Simulation summary

According to r2SCAN meta-GGA, the (001) surface plane of GaZnRh4Fe2 (P4/mmm) (terminated by a half-occupied layer of FeZn, with 2 Rh beneath) has a Fe surface-atom displacement along the outward normal, referenced to the slab center of -0.21 Å and a Zn surface-atom displacement along the outward normal, referenced to the slab center of -0.13 Å.
At the r2SCAN+U level, the (100) surface plane of K2Co(HPO3)2·2H2O (C2/m) (H-terminated, with K beneath) shows a H surface-atom displacement along the outward normal, referenced to the slab center of 0.03 Å.
According to r2SCAN+U, the (10-14) surface plane of CrLaO3 (R-3c) (O-terminated, with LaCrO beneath) has an O surface-atom displacement along the outward normal, referenced to the slab center of -0.25 Å.
According to r2SCAN meta-GGA, the (11-20) surface of Hf6InN (R-3) (ending in Hf over Hf and Hf) has a Hf surface-atom displacement along the outward normal, referenced to the slab center of -0.23 Å.
According to r2SCAN meta-GGA, the (100) surface plane of AlCo6Fe5 (Immm) (AlCo6Fe5-terminated, with AlCo6Fe5 beneath) has a Fe surface-atom displacement along the outward normal, referenced to the slab center of -0.03 Å, an Al surface-atom displacement along the outward normal, referenced to the slab center of 0.07 Å and a Co surface-atom displacement along the outward normal, referenced to the slab center of -0.08 Å.
At the r2SCAN+rVV10 level, the (10-1) surface plane of C16H14FeN6S4 (P-1) (S-terminated, with S (out of CS), C (out of CS), H, C and H3N beneath) shows a S surface-atom displacement along the outward normal, referenced to the slab center of -0.58 Å.
At the r2SCAN meta-GGA level, the (103) surface plane of CoAg2Ba2O2Se2 (I4/mmm) (terminated by a half-occupied layer of OSe2, with BaAg beneath) shows an O surface-atom displacement along the outward normal, referenced to the slab center of -0.56 Å.
At the r2SCAN meta-GGA level, the (100) surface plane of B11 AuTi (P4/nmm) (AuTi-terminated, with AuTi beneath) shows a Ti surface-atom displacement along the outward normal, referenced to the slab center of -0.17 Å and an Au surface-atom displacement along the outward normal, referenced to the slab center of 0.00 Å.
At the r2SCAN meta-GGA level, the (110) surface plane of WTa3 (Cmcm) (terminated by 2 Ta, with TaW beneath) shows a Ta surface-atom displacement along the outward normal, referenced to the slab center of -0.16 Å.
At the r2SCAN meta-GGA level, the (010) surface plane of V2Ba2O7 (C2/m) (Ba-terminated, with 2 O beneath) shows a Ba surface-atom displacement along the outward normal, referenced to the slab center of -0.34 Å.
At the r2SCAN+rVV10 level, the (10-11) surface plane of CaBa2Te3 (P-3m1) (terminated by a half-occupied layer of Ca, with Te beneath) shows a Ca surface-atom displacement along the outward normal, referenced to the slab center of -0.58 Å.
According to r2SCAN meta-GGA, the (111) surface plane of L21 InZrAu2 (terminated by a half-occupied layer of In, with Au beneath) has an In surface-atom displacement along the outward normal, referenced to the slab center of -0.32 Å.
According to r2SCAN meta-GGA, the (100) surface of Ba2PdPtIn4 (Amm2) (ending in half a plane of BaPd over In) has a Ba surface-atom displacement along the outward normal, referenced to the slab center of -0.06 Å and a Pd surface-atom displacement along the outward normal, referenced to the slab center of -0.48 Å.
According to r2SCAN+rVV10, the (100) surface plane of rock-salt PrAs (PrAs-terminated, with PrAs beneath) has a Pr surface-atom displacement along the outward normal, referenced to the slab center of -0.10 Å and an As surface-atom displacement along the outward normal, referenced to the slab center of 0.01 Å.
At the r2SCAN+rVV10 level, the (011) surface plane of IrY6I10 (P-1) (I-terminated, with I (out of YI), I, Y (out of YI), Y and Y beneath) shows an I surface-atom displacement along the outward normal, referenced to the slab center of 0.06 Å.
According to r2SCAN meta-GGA, the (100) surface plane of columbite-type Nb2MgO6 (terminated by a half-occupied layer of Mg, with O beneath) has a Mg surface-atom displacement along the outward normal, referenced to the slab center of -0.56 Å.
At the r2SCAN meta-GGA level, the (0001) surface of LaPdP (P63/mmc) (ending in half a plane of La over PdP) shows a La surface-atom displacement along the outward normal, referenced to the slab center of -0.37 Å.
At the r2SCAN+rVV10 level, the (10-11) surface of InGeTe2 (R-3m) (ending in half a plane of In over Te) shows an In surface-atom displacement along the outward normal, referenced to the slab center of 0.07 Å.
At the r2SCAN meta-GGA level, the (10-10) surface plane of Zr5Ge3N (P63/mcm) (Ge-terminated, with Zr beneath) shows a Ge surface-atom displacement along the outward normal, referenced to the slab center of -0.02 Å.
At the r2SCAN meta-GGA level, the (101) surface plane of Pd2EuP2 (I4/mmm) (terminated by a half-occupied layer of Eu, with Pd beneath) shows a Eu surface-atom displacement along the outward normal, referenced to the slab center of -0.20 Å.
According to r2SCAN meta-GGA, the (100) surface plane of Ti3As (P42/n) (Ti-terminated, with As and Ti beneath) has a Ti surface-atom displacement along the outward normal, referenced to the slab center of -0.14 Å.
At the r2SCAN meta-GGA level, the (101) surface plane of Zn11Sr (I41/amd) (terminated by a half-occupied layer of Zn, with 2 Zn beneath) shows a Zn surface-atom displacement along the outward normal, referenced to the slab center of -0.05 Å.
According to r2SCAN+U, the (101) surface plane of MoVFeO7 (P-1) (terminated by O (out of FeO2), with Mo, 2 O, O, FeO (out of FeO2) and 2 O beneath) has an O surface-atom displacement along the outward normal, referenced to the slab center of -0.31 Å.
According to r2SCAN meta-GGA, the (100) surface of SrCaO2 (I41/amd) (ending in SrCaO2 over SrCaO2) has an O surface-atom displacement along the outward normal, referenced to the slab center of -0.09 Å, a Sr surface-atom displacement along the outward normal, referenced to the slab center of 0.04 Å and a Ca surface-atom displacement along the outward normal, referenced to the slab center of -0.12 Å.
According to r2SCAN meta-GGA, the (01-12) surface plane of Al2Cr5C3 (R-3m) (Al-terminated, with Cr, Cr, C and CrC beneath) has an Al surface-atom displacement along the outward normal, referenced to the slab center of -0.10 Å.
At the r2SCAN meta-GGA level, the (0001) surface plane of SnGa2Au2 (P63/mmc) (Ga-terminated, with Au beneath) shows a Ga surface-atom displacement along the outward normal, referenced to the slab center of -0.17 Å.
According to r2SCAN meta-GGA, the (10-10) surface plane of InPdTb (P-62m) (terminated by a half-occupied layer of InPdTb, with In beneath) has a Pd surface-atom displacement along the outward normal, referenced to the slab center of -0.28 Å, a Tb surface-atom displacement along the outward normal, referenced to the slab center of -0.33 Å and an In surface-atom displacement along the outward normal, referenced to the slab center of 0.12 Å.
At the r2SCAN meta-GGA level, the (10-10) surface plane of Cu2YLiP2 (P-3m1) (terminated by a half-occupied layer of LiY, with CuP beneath) shows a Li surface-atom displacement along the outward normal, referenced to the slab center of -0.43 Å and an Y surface-atom displacement along the outward normal, referenced to the slab center of -0.28 Å.
According to r2SCAN+rVV10, the (10-14) surface plane of BiTlTe2 (R-3m) (Te-terminated, with TlBi beneath) has a Te surface-atom displacement along the outward normal, referenced to the slab center of -0.02 Å.
At the r2SCAN+rVV10 level, the (100) surface plane of KN3H8 (C2221) (terminated by 2 H, with 2 H, N, 2 H, 2 N, 2 H and 2 K beneath) shows a H surface-atom displacement along the outward normal, referenced to the slab center of -0.06 Å.
At the r2SCAN meta-GGA level, the (211) surface plane of Al12Re (Im-3) (terminated by a half-occupied layer of Al, with Al beneath) shows an Al surface-atom displacement along the outward normal, referenced to the slab center of -0.22 Å.
At the r2SCAN meta-GGA level, the (01-12) surface plane of ScLa3O6 (R-3) (terminated by O (out of LaO2), with LaO (out of LaO2) and La beneath) shows an O surface-atom displacement along the outward normal, referenced to the slab center of -0.13 Å.